DFT results

zinc-blende GaSb, Cu_Ga defect, charge -2, atom: Sb with 1 Cu at 2.52 Å and 3 Ga at 2.63 Å, 2.5 Å from the defect / r2SCAN ΔSCF (remark: such values missed their lab check, which had only other elements; one k-point can split like atoms by about 0.3 eV) / Sb 3d core-level binding energy shift from the defect-free crystal: -0.75 eV / initial-state term of ΔE_B(Sb 3d) (defective minus perfect crystal): -0.77 eV / ΔE_B(Sb 3d) due to final-state effects (vs. the pristine host): 0.02 eV